Relaxed structures from a DFT study of the aqueous cleavage of the Ge-N bond of GeF3-NH2 (a cluster model of the oxidised surface of a nitride of Ge) by HF with H3O⁺; 3 further explicit waters, its parts already together

They can include metastable forms and fragments. Learned potentials proposed many of the starting structures.

The reactants' complex (4 F, 1 Ge, 12 H, 1 N and 4 O atoms, charge +1, singlet), relaxed in B3LYP-D4 in a continuum of water:
22
pbc="F F F"
F -1.292 -2.106 0.897
Ge -0.517 -2.27 -0.653
F -1.151 -3.76 -1.285
F -1.241 -1.06 -1.671
N 1.271 -2.06 -0.525
F 0.971 0.936 2.475
O 2.049 0.449 0.207
O -1.699 1.556 -0.523
O -1.317 0.622 1.971
O 0.865 2.014 -1.365
H 1.724 -2.231 -1.431
H 1.666 -2.715 0.161
H -1.472 -0.334 1.87
H 1.753 -0.486 -0.052
H 1.582 1.12 -0.453
H 1.678 0.635 1.126
H -2.414 2.196 -0.67
H -1.931 0.774 -1.055
H -0.081 0.793 2.256
H -1.497 1.01 1.069
H -0.086 1.976 -1.095
H 1.138 2.939 -1.252

The products' complex (4 F, 1 Ge, 12 H, 1 N and 4 O atoms, charge +1, singlet), relaxed in B3LYP-D4 in a continuum of water:
22
pbc="F F F"
F 3.042 -0.599 -0.199
Ge 1.467 -0.292 0.612
F -0.2 -0.001 1.229
F 2.02 -1.029 2.154
N -0.223 3.085 0.795
F 1.972 1.385 1.108
O 0.884 -2.077 -0.025
O -1.546 -0.123 -1.78
O -1.687 -2.435 -0.269
O 0.824 0.429 -1.089
H 1.285 -2.82 0.459
H -0.874 2.933 1.574
H -0.008 4.086 0.72
H -0.116 -2.243 -0.07
H -1.759 -0.935 -1.264
H -0.662 2.765 -0.077
H -2.18 0.55 -1.485
H 0.648 2.541 0.957
H -0.157 0.22 -1.372
H -2.189 -2.402 0.562
H -1.947 -3.267 -0.698
H 1.406 0.232 -1.843

An intermediate (4 F, 1 Ge, 12 H, 1 N and 4 O atoms, charge +1, singlet), relaxed in B3LYP-D4 in a continuum of water:
22
pbc="F F F"
F -0.972 -0.241 -0.765
Ge -0.799 -1.035 0.864
F -2.564 -0.988 1.196
F -0.547 0.594 1.667
N -0.993 -2.808 -0.034
F -0.391 -1.874 2.408
O 1.154 -1.112 0.458
O -1.244 2.385 -1.484
O 0.528 2.525 0.299
O 2.319 0.94 -0.755
H 1.586 -0.342 -0.025
H -1.324 -3.52 0.626
H -1.668 -2.761 -0.805
H 1.701 -1.308 1.239
H -2.088 2.811 -1.262
H -0.102 -3.137 -0.422
H -1.385 1.425 -1.344
H 2.299 0.904 -1.726
H 0.14 1.87 0.947
H -0.203 2.597 -0.446
H 1.298 2.025 -0.125
H 3.254 1.051 -0.513

An intermediate (4 F, 1 Ge, 12 H, 1 N and 4 O atoms, charge +1, singlet), relaxed in B3LYP-D4 in a continuum of water:
22
pbc="F F F"
F -1.397 0.073 3.408
Ge -0.602 -0.005 1.836
F 0.936 0.69 2.552
F -0.774 1.454 0.853
N 0.273 -1.476 1.151
F -2.232 -0.577 1.099
O -0.385 0.562 -2.374
O 2.712 1.277 0.489
O -2.541 -0.398 -1.401
O 1.574 -0.55 -0.911
H -0.363 -2.251 0.948
H 1.005 -1.807 1.786
H -2.44 -0.46 -0.392
H -0.357 1.53 -2.28
H 0.897 -0.12 -1.508
H -0.315 0.39 -3.329
H 3.641 1.101 0.708
H 2.216 1.154 1.326
H -1.681 0.014 -1.804
H -3.289 0.198 -1.595
H 1.026 -0.999 -0.122
H 2.095 0.201 -0.441

An intermediate (4 F, 1 Ge, 12 H, 1 N and 4 O atoms, charge +1, singlet), relaxed in B3LYP-D4 in a continuum of water:
22
pbc="F F F"
F -1.207 2.145 -2.185
Ge -1.586 0.563 -1.421
F -3.167 0.512 -2.182
F -0.227 -0.178 -2.282
N -1.387 1.388 0.316
F -1.907 -1.034 -0.615
O 2.027 -1.55 -1.337
O 1.361 1.759 0.897
O 1.676 -0.84 1.094
O -0.638 -1.705 1.738
H -1.87 2.295 0.339
H -0.374 1.569 0.523
H -1.172 -1.609 0.923
H 1.988 -2.51 -1.475
H 1.24 -1.188 -1.789
H -1.763 0.801 1.071
H 1.569 2.279 1.691
H 1.886 2.155 0.181
H 1.602 0.166 1.055
H 1.843 -1.162 0.13
H -0.651 -2.652 1.951
H 0.755 -1.207 1.379

An intermediate (4 F, 1 Ge, 12 H, 1 N and 4 O atoms, charge +1, singlet), relaxed in B3LYP-D4 in a continuum of water:
22
pbc="F F F"
F -0.639 0.011 1.712
Ge 1.073 -0.185 1.302
F 0.908 -1.984 1.587
F 2.251 -0.083 2.614
N 1.178 1.784 1.055
F -2.001 -1.595 -1.367
O 1.615 -0.424 -0.393
O -0.339 0.246 -2.008
O -1.023 -3.188 0.111
O -0.941 2.48 -0.901
H 0.996 2.277 1.936
H 2.108 2.071 0.728
H -1.572 -2.288 -0.696
H 1.821 -1.357 -0.577
H 0.479 2.112 0.363
H -0.329 -2.782 0.68
H -0.645 1.143 -1.613
H 0.483 -0.016 -1.48
H -1.035 -0.45 -1.788
H -1.688 -3.551 0.719
H -1.828 2.524 -0.506
H -0.874 3.257 -1.48

An intermediate (4 F, 1 Ge, 12 H, 1 N and 4 O atoms, charge +1, singlet), relaxed in B3LYP-D4 in a continuum of water:
22
pbc="F F F"
F -1.041 0.043 -0.997
Ge -0.314 -1.507 -0.198
F -0.214 -2.291 -1.838
F -0.57 -0.662 1.454
N -2.223 -2.122 -0.057
F 0.157 -3.04 0.663
O 1.402 -0.848 -0.27
O 1.883 1.647 0.186
O 0.451 1.49 2.249
O 0.043 2.256 -1.425
H 1.828 0.651 -0.015
H -2.557 -2.085 0.911
H -2.85 -1.542 -0.624
H 1.866 -1.213 -1.04
H 2.814 1.922 0.171
H -2.317 -3.09 -0.38
H 0.889 2.16 -0.836
H 0.317 2.354 -2.356
H -0.218 2.2 2.284
H -0.016 0.628 1.975
H -0.436 1.359 -1.323
H 1.106 1.691 1.467
